Computed values

β-silicon nitride in P6₃/m, N interstitial, charge +2, Cs symmetry by RPBE at r2SCAN's lattice -> bond length N-N (at the defect) 1.187 Å
intermetallic Sr₂Pt₂In in C2/c, r2SCAN structure, axes b < c < a by DFT (r2SCAN) -> product ρλ of resistivity and mean free path (constant mean free path, from the conductivity's mean over directions) 38.5 ×10⁻¹⁶ Ω m²
amorphous SiO₂ with a free OH density of 1.4 nm⁻², etch step (*O)3Si(OH) + HF(g) + H2O(g) → (*O)3SiF + H2O(g) + H2O(g) (HF replacing OH, with H2O as the proton's relay), at the Si that starts bonded to O at 1.62, O at 1.64, O at 1.64 and O at 1.66 Å, whose 1.62 Å bond breaks, 1.45 nm² cell by HSE06-D3(BJ)//r2SCAN+rVV10 with a ωB97M-V cluster correction (remark: not checked against measurements; one patch of a glass that a learned potential made; one site of one small amorphous model; other bonds change too; the surface is metastable, as it has a lower form) -> reaction energy (from the separated reactants to the separated products) -0.40 eV, reaction energy (from the separated reactants to the adsorbed products, before desorption) -1.15 eV, desorption energy of both gaseous products 0.75 eV
gaseous butanol (BuOH), C atom (bonded to 2 H and 2 C; C-C 1.52 Å), isolated molecule by r2SCAN+rVV10 -> shortest bond length C-H 1.09 Å, longest bond length C-H 1.10 Å
5-layer WS₂ slab with the stacking sequence AbA-CaC-AbA-CaC-AbA, sites lettered from the bottom, anions in capitals by HSE06 on r2SCAN+rVV10 geometries (remark: not checked against measurements) -> mean electrostatic potential at layer 2's atoms minus layer 1's (from the bottom) 54.0 mV, mean electrostatic potential at layer 3's atoms minus layer 2's (from the bottom) -48.3 mV, mean electrostatic potential at layer 4's atoms minus layer 3's (from the bottom) 48.3 mV, mean electrostatic potential at layer 5's atoms minus layer 4's (from the bottom) -54.0 mV
the gas-phase dissociation Hf(NH2)2(NMe2)⁻ → Hf(NH2)(NMe2)⁻ + NH2 by ωB97M-V//ωB97X-D3(BJ) (remark: not checked against measurements) -> dissociation energy at 0 K 4.45 eV
gaseous Si(NEt2)(OMe)3, name: (diethylamino)trimethoxysilane by ωB97X-D3(BJ) -> Hirshfeld charge on the Si atom 0.52 e, Hirshfeld charge on the diethylamido ligand -0.08 e, Hirshfeld charge on each methoxo ligand -0.15 e
amorphous-like RuO₂ layer on Ru(0001) with 3.8 surface OH per nm² (modelling Ru's native oxide), reaction Ru(EtCp)2 → C14H17Ru* + H* (by C-H scission; Ru(EtCp)2 = bis(ethylcyclopentadienyl)ruthenium) at a full inhibitor layer of (dimethylamino)trimethylsilane (bound by SiMe3(NMe2) + H* → SiC3H9* + C2H7N; 2.5 per nm²), 1.57 nm² cell, gas at 10 Pa by transition-state theory on r2SCAN+rVV10 (remark: not checked against measurements; from a constrained structure, not a true saddle; one patch of a glass that a learned potential made; with estimated vibrations) -> Arrhenius activation energy of the reaction from the adsorbed state (250 °C) 2.37 eV, log10 of the prefactor of the reaction from the adsorbed state in s⁻¹ (250 °C) 12.6, log10 of the rate constant of the reaction from the adsorbed state in s⁻¹ (250 °C) -10.2, log10 of the forward rate per site in s⁻¹, ignoring the reverse reaction (250 °C) -18.6
polar orthorhombic (Pca21) ZrO₂ with Ti on 18.8% of the cation sites, stress-free, one quasi-random Zr26Ti6O64 cell by hybrid DFT (HSE06) (remark: not checked against measurements) -> mean optical permittivity 4.82
4H-silicon carbide in P6₃mc, pair made of interstitial O and Mg incorporated on the Si sublattice, 4H polytype, charge -2, C1 symmetry, local vibrational mode: the 2nd highest of 2 found about its light atoms, mostly of atoms other than the defect's O by HSE06 at r2SCAN's lattice -> harmonic wavenumber 1104 cm-1
F solutes at the coherent Σ3 (112) twin, tilt axis [1-10], in bcc Mo, interstitial, 8.22 solute atoms per nm² by DFT (r2SCAN) (remark: the solute changed the boundary's structure) -> shortest F-Mo distance 2.17 Å, shortest F-F distance 2.73 Å, Bader charge of the F solute -0.79 e, expansion normal to the boundary, relative to the clean one 0.88 Å
gas-phase reaction HfCpCl3 + SiH3OH → Hf(OSiH3)CpCl2 + HCl, second reactant: a molecular model of a lone silanol, in its smallest model; surface modeled: silica by transition-state theory with Eckart tunneling on r2SCAN-D4//ωB97X-D3(BJ) (remark: not checked against measurements) -> log10 of the rate constant in cm³ molecule⁻¹ s⁻¹ (100 °C, high-pressure limit) -16.3, log10 of the rate constant in cm³ molecule⁻¹ s⁻¹ (200 °C, high-pressure limit) -16.1, log10 of the rate constant in cm³ molecule⁻¹ s⁻¹ (300 °C, high-pressure limit) -16.0, log10 of the rate constant in cm³ molecule⁻¹ s⁻¹ (400 °C, high-pressure limit) -15.9
gas-phase ion-pair formation e⁻ + Ni(CO)3(NMe3) → Ni(CO)3⁻ + NMe3⁺ + e⁻ by PBE0-D3(BJ)//ωB97X-D3(BJ) (remark: not checked against measurements) -> thermochemical threshold energy at 0 K 7.07 eV
c-silicon, pair made of a vacancy and Al on a lattice site, charge 0, spin 1/2, about C2h symmetry, nucleus: Al with 6 Si at 2.75 to 2.80 Å, part of the defect, 2.75 Å from the atom with the most spin by r2SCAN on HSE06 geometries (remark: sensitive to the k-mesh; the isotropic part lacks core polarization) -> isotropic ²⁷Al hyperfine coupling a -70.2 MHz, axial ²⁷Al hyperfine coupling b (A∥ = a + 2b) -1.11 MHz
an adlayer of CHC on Si-terminated Mo5Si3(110), 1.01 nm² cell by optB88-vdW//rev-vdW-DF2 (remark: not checked against measurements; the surface itself rearranges; at best metastable in rev-vdW-DF2; a forced packing, past saturation) -> mean formation energy per adsorbate (12.9 per nm², against CH4(g) and H2(g)) 4.02 eV
adsorbed WF₆ on a fluorinated monoclinic ZrO₂ (-111) surface carrying 18.0 F atoms per nm², coverage 0.75 per nm², intact by RPBE-D3//r2SCAN+rVV10 (remark: not checked against measurements; the surface is metastable, as it has a lower form) -> adsorption energy (negative if bound) -0.18 eV